DFT results

1. the first transition state in the aqueous cleavage of the Si-N bond of SiF3-NHSi(CH3)3 (a cluster model of SiCN) by acid hydrolysis with H3O⁺, 3 further explicit waters, etchant at 1 mol/L, associative path; at this point: Si-O forms: B3LYP-D4/C-PCM length of the Si–N bond to the leaving group 1.701 Å, imag. freq. (abs. value) 130 cm-1, internuclear distance of the nascent Si–O bond 2.295 Å, angle between the incoming and leaving groups at the reaction center 82 degrees
2. first transition state in the aqueous cleavage of the Si-N bond of SiH(OH)2-NHSiH3 (a cluster model of silicon nitride) by OH⁻ with N(CH3)4⁺, 3 further explicit waters, etchant at 1 mol/L, its parts already together, associative path; at this point: Si-O forms: B3LYP-D4/C-PCM length of the Si–N bond to the leaving group 1.722 Å, imag. freq. (abs. value) 82 cm-1, internuclear distance of the nascent Si–O bond 2.629 Å, angle between the incoming and leaving groups at the reaction center 78 degrees